Q: What does r2SCAN meta-GGA give for cubic BN (F-43m) doped with Ge on 3.12% of the N sites (2.7×10²¹ cm⁻³) (periodic doping, neutral charge state, lattice vectors held at pristine r2SCAN values, 3m symmetry at the dopant, SOC off) (remark: not checked against measurements; another form is close in energy, and other methods may prefer it)?
A: The calculated mean energy of the majority-spin Ge p level in the gap (above the valence band edge) is 1.84 eV, the calculated bottom of the majority-spin Ge p level in the gap (above the valence band edge) is 1.37 eV, the calculated top of the majority-spin Ge p level in the gap (above the valence band edge) is 2.15 eV, the filling of the majority-spin Ge p level in the gap is 100 % and the share on Ge of the majority-spin Ge p level in the gap is 33 %.